Task: estimate the r²SCAN+rVV10 result for trigonal LiScTe₂ (P-3m1, trigonal).
Answer: calculated band gap 0.75 eV

Task: estimate the DD-RSH-CAM with spin-orbit coupling result for tetragonal magnesium selenide (I4₁md, tetragonal).
Answer: calculated band gap 3.36 eV
When MgSe (zinc blende, F-43m) is measured, the band gap is 4.05 eV (300 K).

Q: What does HSE06 give for tetragonal gallium antimonate (P-42₁m, tetragonal)?
A: The calculated band gap is 2.96 eV.

Q: What does r²SCAN+U give for orthorhombic CuCoInO₄ (Imma, orthorhombic)?
A: The calculated band gap is 1.08 eV.

Q: What does HSE06 give for trigonal MgZnMo₂N₄ (P-3m1, trigonal)?
A: The calculated band gap is 1.20 eV.

Task: estimate the r²SCAN+rVV10 result for orthorhombic CoSi₂Bi (Immm, orthorhombic).
Answer: calculated band gap 0.00 eV

Task: estimate the vdW-DF3-opt2 result for rhombohedral Rb₂YSbS₄ (R-3m, rhombohedral).
Answer: calculated band gap 1.05 eV

Task: estimate the r²SCAN+rVV10 result for cubic MgPdTe (P-43m, cubic).
Answer: calculated band gap 0.00 eV